DFT results

compound & case & functional & remark & result \\
\hline
amorphous InGaZnO_x (In/Ga/Zn molar ratio 1/3/2) & O atom (neighbours Ga at 1.81 Å (which has 4 O), Zn at 1.98 Å (4 O), Ga at 2.04 Å (5 O); 2.53 Å from the defect) at interstitial H (charge -1; as H on metal; nearest metals Zn at 1.7 Å, Zn at 1.7 Å, Zn at 2.4 Å, Zn at 3.1 Å and In at 3.1 Å) & HSE06 ΔSCF on r2SCAN geometries & not checked against measurements; a learned potential made the glass; usually not the lowest form at this charge; without the cell's charged background, about 0.2 eV higher per unit of positive charge & core-level O 1s binding-energy shift (relative to its element's mean in the defect-free film) -0.05 eV \\
a-Ga$_{2}$O$_{3}$ & O atom (bonded to 3 Ga; 2.67 Å from the defect) at an O vacancy holding one H (charge -1; as H on metal; the missing O was bonded to 3 Ga; nearest metals Ga at 1.5 Å, Ga at 1.7 Å, Ga at 2.2 Å, Ga at 2.9 Å and Ga at 3.4 Å) & HSE06 on r2SCAN geometries & such values missed their lab check; a learned potential made the glass; metals trap two of the electrons, and in HSE06 such forms are almost never as stable as charge +1; includes a lasting rearrangement of the glass & quadrupole coupling C_Q of ¹⁷O 7.38 MHz \\
reaction Co(EtCp)2* → Co(cyclo[C(CHCH3)CHCHCHCH])(EtCp)* + H* on Co(0001) & - & optB88-vdW//rev-vdW-DF2 & the same calculation in rev-vdW-DF2 missed its lab check & activation barrier from the adsorbed reactant 0.79 eV; energy of the transition state relative to the gas-phase reactant -1.04 eV \\
Ga-Sb bond oxidation in an aqueous medium with Br$_{2}$ as the oxidizing agent (GaSb represented by a GaCl$_{2}$(H$_{2}$O)-SbH$_{2}$ cluster) & with 3 extra water molecules treated explicitly, 1 mol L⁻¹ etchant, oxidation via a multistep mechanism & ωB97M-V/SMD//B3LYP-D4 & this method missed its lab check; includes the metal's uptake of water; the metal may hold too few waters & electronic energy of the reactant complex relative to the separated reactants -32.4 kJ/mol; electronic energy of the first intermediate relative to the separated reactants (with the bond whole and no new group other than water on the metal after the oxidant has split) -214.6 kJ/mol; electronic energy of the second intermediate relative to the separated reactants (with the bond whole and no new group other than water on the metal after the oxidant has split) -250.6 kJ/mol; electronic energy of the third transition state relative to the separated reactants (Ga-Sb breaks) -253.1 kJ/mol; electronic energy of the product complex relative to the separated reactants -315.2 kJ/mol \\